Simulation summary

- ordered Hf₀.₇₅Zr₀.₂₅O₂ (space group Amm2), neutral point defect Hfᵢ, 24 atoms per supercell, pure elements as reference: PBE (remark: doubtful) formation energy 4.85 eV
- BSbO4 (space group I-4), neutral Sb vacancy, 24-atom cell, from the pure elements: PBEsol formation energy 10.64 eV
- C₃Si₅ (space group P-43m), neutral point defect Siᵢ, supercell size: 32 atoms, chemical potential limit: C-rich: PET-OMat-S (machine-learned potential) formation energy 3.05 eV
- ordered Ga₀.₅Al₀.₅N (space group Cm), neutral point defect Ga_Al (site 1 of 3), 24 atoms per supercell, pure elements as reference: PET-OMat-S+D3(BJ) (machine-learned potential) formation energy 1.90 eV
- lanthanum platinum zinc germanide (La₂PtZnGe₂) (space group P-6m2), neutral point defect V_La, 24 atoms per supercell, pure elements as reference: PET-OMAD-S (machine-learned potential) formation energy 3.78 eV
- GeHfO₈SiSn (space group I-4m2), neutral point defect V_O (2-fold site), 24 atoms per supercell, pure elements as reference: r2SCAN (remark: doubtful) formation energy 6.02 eV
- ordered Hg₀.₈Zn₀.₂Te (space group Cm), neutral point defect V_Te (site 1 of 5), 30 atoms per supercell, pure elements as reference: PBEsol+D3(BJ) (remark: doubtful: it includes the strain energy of another functional's geometry) formation energy 3.57 eV
- gallium aluminum nitride (GaAl₅N₆) (space group Cm), neutral point defect Oᵢ, 36 atoms per supercell, pure elements as reference: PBEsol (remark: doubtful: it includes the strain energy of another functional's geometry) formation energy 1.25 eV
- Pb₄Se₄SnTe (space group Cm), neutral point defect Teᵢ, 30 atoms per supercell, pure elements as reference: PET-OMat-S (machine-learned potential) formation energy 1.93 eV
- yttrium indium nitride (Y₃InN₄) (space group R-3m), neutral point defect V_In, in-plane biaxial strain of +1.2%, (0001) orientation (pseudocubic {111}), 32-atom simulation cell, elemental phases as reference: PET-OMat-S (machine-learned potential) formation energy 4.66 eV
- ordered Mg₀.₅Zn₀.₅SnO₃ (space group R3), neutral point defect V_Zn, 40 atoms per supercell, pure elements as reference: r2SCAN formation energy 7.06 eV
- Zr3WMo2N6 (space group P1), neutral W-on-Mo antisite (site 2 of 2), 36-atom cell, from the pure elements: PBEsol formation energy 0.47 eV
- titanium niobium boride (TiNbB₂) (space group Amm2), neutral point defect V_Nb, 28 atoms per supercell, pure elements as reference: LAK (remark: doubtful: it includes the strain energy of another functional's geometry) formation energy 5.01 eV
- cadmium tin oxide (CdSn₅O₆) (space group Pmm2), neutral point defect V_O (site 4 of 4), 24 atoms per supercell, pure elements as reference: rVV10 formation energy 3.13 eV
- Mg3Zn4O7 (space group R3m), neutral Mg vacancy (site 2 of 3), 42-atom cell, from the pure elements: MACE-MPA-0 (machine-learned potential) formation energy 6.97 eV
- AlAs₂Ga₂Sb (space group Imm2), neutral point defect V_As (next to 4 Ga), 30 atoms per supercell, pure elements as reference: PBE formation energy 3.10 eV
- GeSi3 (space group P21/m), neutral H interstitial, 32-atom cell, Ge-rich: PBEsol (remark: doubtful: it includes the strain energy of another functional's geometry) formation energy 1.27 eV
- L12 Co₃Ta, neutral point defect V_Ta, supercell size: 32 atoms, chemical potential limit: Co-rich: MACE-MPA-0 (machine-learned potential) formation energy 3.10 eV
- niobium tungsten silicide (Nb₃WSi₈) (space group Immm), neutral point defect V_Nb (site 1 of 2), 36 atoms per supercell, pure elements as reference: LDA (remark: doubtful: it includes the strain energy of another functional's geometry) formation energy 4.81 eV
- wurtzite CdO (space group P63mc), neutral Cd vacancy, 36-atom cell, Cd-rich: PET-OMat-S (machine-learned potential) formation energy 4.88 eV
- scandium indium aluminum nitride (ScIn₃Al₂N₆) (space group P3m1), neutral point defect V_N (next to 3 Al and 1 In), 36 atoms per supercell, pure elements as reference: PBE formation energy 3.08 eV
- BaSrTi2O6 (space group R3m), neutral Ti vacancy (site 2 of 2), 30-atom cell, from the pure elements: r2SCAN (remark: doubtful: it includes the strain energy of another functional's geometry) formation energy 14.82 eV
- hafnium niobium titanium oxide (HfNbTi₂O₈) (space group Cmm2), neutral point defect V_Ti (site 2 of 2), 24 atoms per supercell, pure elements as reference: PBEsol formation energy 9.33 eV
- Fe₂O₃ (iron sesquioxide) (space group R-3c), neutral point defect V_Fe, supercell size: 40 atoms, chemical potential limit: O-rich: rSCAN (remark: doubtful: it includes the strain energy of another functional's geometry) formation energy -0.46 eV